Simulation summary

Formula	System	Method	Remark	Activation barrier from the separately adsorbed reactants [eV]
the reaction SiCH3* + H* → CH4* + Si* on Mo(110)	-	RPBE//rev-vdW-DF2	only an estimate, as no saddle converged	1.88
Al(N(CH3)2)2(ad) + RhCl(CO)2(ad) → Al(N(CH3)2)2Cl(ad) + Rh(CO)2(ad) on RhAl(110) (Al/Rh-terminated)	-	RPBE//rev-vdW-DF2	the top lies below the separated reactants or products	-0.07
the reaction CHCHCHC(CH)CHC* + O* → CCHCHC(CH)CHC* + OH* on Ru(0001)	-	optB88-vdW//rev-vdW-DF2	the same calculation in rev-vdW-DF2 missed its lab check	1.59
reaction Ir(EtCp)* + H* → Ir* + EtCpH* on Ir(211)	EtCpH: 1-ethylcyclopentadiene	rev-vdW-DF2	this method missed its lab check; the saddle is only one stage's, and another may be higher; DFT didn't follow the whole path	1.52
reaction Rh(EtCp)(chd)* + H* → Rh(chd)* + EtCpH* on Rh(111)	EtCpH: 1-ethylcyclopentadiene, chd: 1,3-cyclohexadiene	r2SCAN+rVV10//rev-vdW-DF2	the same calculation in rev-vdW-DF2 missed its lab check; the path may rise further; only an estimate, as no saddle converged; the slab's lower magnetic state isn't used	0.71